When a neutral O vacancy (V_{O}) (site 5 of 5) in Pb₂TiSnO₆ in Amm2, #38 (cell size N_atoms = 30) is calculated with HSE06, the calculated widest band gap in the vicinity of the Fermi level is 2.979 eV and the calculated E_gap (HOMO-LUMO) is 2.979 eV. When AlBAs₂ in P-4m2, #115 is calculated with LAK, the calculated widest band gap in the vicinity of the Fermi level is 1.172 eV and the calculated E_gap (HOMO-LUMO) is 1.172 eV. We ran PBEsol+U on TiV₂MoO₁₀ in P4mm, #99 and found that its calculated widest band gap in the vicinity of the Fermi level is 1.635 eV and its calculated E_gap (HOMO-LUMO) is 1.635 eV. When Br substituting for S in Cd4TeS3 in P-43m (1 in 12) is calculated with r²SCAN, the calculated widest band gap in the vicinity of the Fermi level is 1.116 eV and the calculated E_gap (HOMO-LUMO) is 0.000 eV. We ran B3LYP on a neutral Ga antisite on the Sc site (Ga_{Sc}) (site 1 of 2) in Y₃Sc₂GaN₆ in P3m1, #156 (cell size N_atoms = 36) and found that its calculated widest band gap in the vicinity of the Fermi level is 1.903 eV and its calculated E_gap (HOMO-LUMO) is 1.903 eV. When PbSi₃C₄ in P3m1, #156 is calculated with r2SCAN+rVV10, the calculated widest band gap in the vicinity of the Fermi level is 0.467 eV and the calculated E_gap (HOMO-LUMO) is 0.467 eV. We ran PBE0 on a neutral Si vacancy (site 4 of 5) in Ge7Si5 in Cm (36-atom cell) and found that its calculated widest band gap in the vicinity of the Fermi level is 0.273 eV, its calculated E_gap (HOMO-LUMO) is 0.000 eV, its total magnetic moment per cell is 0.000 μB and its largest single-site spin moment (m_max) is 0.000 μB. When a Ga atom occupying an Al lattice site (Ga_{Al}) in scandium aluminate in R3c, #161 (substituted fraction x = 1/8) is calculated with r2SCAN0, the calculated widest band gap in the vicinity of the Fermi level is 7.801 eV and the calculated E_gap (HOMO-LUMO) is 7.801 eV. When an As atom occupying a S lattice site (As_{S}) (site 2 of 2) in ordered CdS₀.₅Se₀.₅ in P3m1, #156 (12.5% As doping) is calculated with PBE+D3(BJ) (remark: doubtful: the moment doesn't fit the electron count, so bands are partly filled on this k-mesh), the calculated widest band gap in the vicinity of the Fermi level is 0.578 eV and the calculated E_gap (HOMO-LUMO) is 0.000 eV. We ran LDA on a C atom occupying a N lattice site (C_{N}) in alpha-LiH₂N in I-4, #82 (25% C doping) and found that its calculated widest band gap in the vicinity of the Fermi level is 1.810 eV and its calculated E_gap (HOMO-LUMO) is 0.606 eV. When GeSi5 in P-1 is calculated with SCAN, the calculated widest band gap in the vicinity of the Fermi level is 0.815 eV and the calculated E_gap (HOMO-LUMO) is 0.815 eV. We ran HSE06 on ordered WS₀.₅Se₁.₅ in Pmn2₁, #31 and found that its calculated widest band gap in the vicinity of the Fermi level is 1.459 eV and its calculated E_gap (HOMO-LUMO) is 1.459 eV. When a Br atom occupying a Se lattice site (Br_{Se}) in pyrite-type zinc diselenide (substituted fraction x = 1/16) is calculated with PBEsol, the calculated widest band gap in the vicinity of the Fermi level is 0.428 eV and the calculated E_gap (HOMO-LUMO) is 0.025 eV. When a neutral Mg interstitial in MgScAlO4 in R3m (under +0.5% of biaxial strain in the (0001) plane (on the ordered crystal's own axes), 28-atom cell) is calculated with PBE, the calculated widest band gap in the vicinity of the Fermi level is 3.669 eV and the calculated E_gap (HOMO-LUMO) is 0.236 eV. We ran r2SCAN+rVV10 on a Tl atom occupying a Cd lattice site (Tl_{Cd}) (next to 3 S and 1 Te) in ordered Cd₀.₅Mg₀.₂₅Zn₀.₂₅S₀.₇₅Te₀.₂₅ in Pm, #6 (substituted fraction x = 1/8) and found that its calculated widest band gap in the vicinity of the Fermi level is 0.591 eV and its calculated E_gap (HOMO-LUMO) is 0.038 eV. We ran r2SCAN+D3(BJ)-ATM on a C atom occupying a N lattice site (C_{N}) (site 4 of 6) in In₂GaAl₃N₆ in P3m1, #156 (substituted fraction x = 1/18) and found that its calculated widest band gap in the vicinity of the Fermi level is 0.854 eV and its calculated E_gap (HOMO-LUMO) is 0.242 eV.